Computed values

At the TASK level, an O vacancy near the interface of HfO2/SiO2 on Si(110) (1.9 Å into the amorphous SiO2 from interface 1, the upper (110) face of Si against SiO2, at a site bonded to 2 Si) (remark: one site in one model; shallow levels aren't counted) shows a stable charge q for E<sub>V</sub> ≤ E<sub>F</sub> ≤ E<sub>C</sub> of Si of 0.00 e.

At the HISS level, oxygen vacancy (V_O) in the vicinity of the SiO<sub>2</sub>/Si(111) interface (5.3 Å into the amorphous SiO2 from interface 1, at a site bonded to 2 Si) (remark: one site in one model; shallow levels aren't counted) shows a stable charge q for E<sub>V</sub> ≤ E<sub>F</sub> ≤ E<sub>C</sub> of Si of 0.00 e.